| Formula | Symmetry | Theory | net magnetic moment μ [Bohr magnetons per atom] |
|---|---|---|---|
| LaCrSe3 | Pnma, #62 | PBE | 0.0 |